Simulation summary

Within CCSD(T)//ωB97X-D3(BJ), gaseous CoI(CO)3 (name: tricarbonyliodocobalt) (remark: not checked against measurements; a ground state's spin is unsure) is found to have a vertical ionization energy of 8.39 eV and an adiabatic ionization energy of 8.35 eV.

an H interstitial near the SiO2/GaN(1-100) interface (0.1 Å into the amorphous SiO2 from interface 1, bonded to 1 O at charge +1, bonded to 1 Si at charge -1) was studied in hybrid DFT (HSE06) (remark: one site in one model; its depth differs with its charge; this method missed its lab check), where its transition level above valence band of GaN (+1/-1) equals 2.97 eV, its transition level below conduction band of GaN (+1/-1) equals 0.24 eV, its transition level above valence band of amorphous SiO2 (+1/-1) equals 3.87 eV and its transition level below conduction band of amorphous SiO2 (+1/-1) equals 3.61 eV.

gaseous MgH (name: magnesium monohydride) was studied in binary-encounter-Bethe (BEB) theory on G0W0 levels//ωB97X-D3(BJ) (remark: not checked against measurements), where its total electron-impact ionization cross section at 50 eV equals 4.62 Å², its total electron-impact ionization cross section at 70 eV equals 4.19 Å², its total electron-impact ionization cross section at 100 eV equals 3.59 Å², its total electron-impact ionization cross section at 200 eV equals 2.40 Å², its total electron-impact ionization cross section at 500 eV equals 1.24 Å² and its total electron-impact ionization cross section at 1000 eV equals 0.710 Å².

CF3C(O)CHC(CF)O* → CF2C(O)CHC(CF)O* + F* on θ-CuAl2(101) (Al/Cu-terminated) was studied in harmonic transition-state theory on r2SCAN+rVV10//rev-vdW-DF2 (remark: the same calculation in rev-vdW-DF2 missed its lab check on barriers), where its log10 of the forward rate constant in s⁻¹ (200 °C) equals 5.5, its log10 of the forward rate constant in s⁻¹ (300 °C) equals 6.8, its log10 of the forward rate constant in s⁻¹ (400 °C) equals 7.7 and its log10 of the backward rate constant in s⁻¹ (300 °C, per site at unit coverages) equals -1.8.

Within BEEF-vdW on rev-vdW-DF2 geometries, an ordered monolayer of the carboxylic acid C13H23F3O2 (R-COOH → RCOO* + H*, R = 12,12,12-trifluorododecyl, H* on a surface anion) on pristine (110) surface of rutile TiO2 (remark: not checked against measurements; sensitive to the slab's thickness; a small difference, which magnifies errors; at one density or more, not every molecule is bonded to the surface; at one density or more, protons moved, so the layer isn't quite the equation's product) is found to have a reaction energy per added molecule (on going from 3.49 to 3.92 per nm², negative if favourable) of -1.7 eV.

the reaction HfI3* → HfI2* + I* on Hf/N-terminated HfN(100) was studied in RPBE//rev-vdW-DF2 (remark: this method puts whole depositions too far uphill), where its reaction energy (each species adsorbed separately) equals -0.28 eV.

Sb at the Mo(110)/TiN(111) coincidence interface with Ti-terminated TiN (most stable site, one solute atom per 0.98 nm², matched at 14:13 surface cells, rotated by 0.8°, TiN strained by 0.2% and -2.7%) was studied in DFT (r2SCAN) (remark: an idealized interface, with no sites tried inside the TiN), where its shortest Sb-Ti distance from the solute equals 2.75 Å, its shortest Sb-Mo distance from the solute equals 2.78 Å, its shortest Sb-N distance from the solute equals 3.74 Å, its Bader charge of the Sb solute equals -0.87 e and its Voronoi volume of the Sb solute equals 17.1 Å³.

Within hybrid DFT (HSE06), the F_i defect in rock-salt PbSe (Fm-3m) (with the pure elements as reservoirs) (remark: a lower state may be missing; not checked against measurements) is found to have a formation energy with Fermi level in mid gap of -2.19 eV, a most stable charge with Fermi level in mid gap of -1 e and a formation energy with Fermi level at valence band top (charge -1) of -1.83 eV.

The reaction B-O + HBr → B-Br + H-O of one molecule with one B-O bond in amorphous Si28B6P4O75 (BPSG, 3 B : 2 P : 14 Si) (at one 1.35 Å bond picked as typical, with the attacked B bonded to 3 O, and the leaving O to 1 B and 1 Si at an angle of 142° to the bond) was studied in r2SCAN+rVV10 (remark: this method missed its lab check on reaction energies; the glass is a bond-switching model), where its free energy of reaction (each gas at 1 bar, 25 °C) equals 1.39 eV, its free energy of reaction (each gas at 1 bar, 400 °C) equals 1.98 eV and its free energy of reaction (each gas at 1 bar, 900 °C) equals 2.72 eV.

Within RPBE-D3//r2SCAN+rVV10, WF6 adsorbed on AlN(10-10), with one OH on each top Al and one H on each top N (coverage 1.08 per nm², reacted: WOF6 (with O from the surface, on Al)) (remark: not checked against measurements; the surface is metastable, as it has a lower form; other products may be lower) is found to have a reactive adsorption energy from the gas (negative if exothermic) of -0.87 eV.

Within r2SCAN+rVV10, trifluoroacetylacetone (enol) adsorbed on bare C54-TiSi2(001) (coverage 0.64 per nm², intact) (remark: the thin slab distorts; the surface is metastable, as it has a lower form) is found to have a net Bader charge on the adsorbate of -1.40 e and a work function change on adsorption of -0.30 eV.

Within r2SCAN+rVV10 on rev-vdW-DF2 geometries, an ordered monolayer of the carboxylic acid C7H5F9O2 (R-COOH → RCOO* + ½ H2, R = 1H,1H,2H,2H-perfluorohexyl) on clean iridium (111) surface (remark: this kind of calculation missed its lab check) is found to have a packing density with the lowest energy per molecule (out of 2.24, 2.62 and 3.14) of 3.14 molecules/nm².